Computed values

## Zr monomer at an A step (square microfacet) on Ru(0001)
r2SCAN+rVV10 results
remark: the slab's magnetism may be an artefact
energy at the step's foot relative to the terrace: -1.144 eV

## Ir monomer at an A step (square microfacet) on Ti(0001)
DFT (PBEsol) results
remark: the adatom is metastable, as it's lower once it enters or rearranges the surface; the program warned about an electronic state
energy at the step's foot relative to the terrace: -0.605 eV

## a single Ag adatom at a B step (with a triangular microfacet) of Au(111)
DFT (PBEsol) results
energy at the step's foot relative to the terrace: -0.572 eV

## W monomer at an A step (square microfacet) on Ir(111)
RPBE results
energy at the step's foot relative to the terrace: -1.426 eV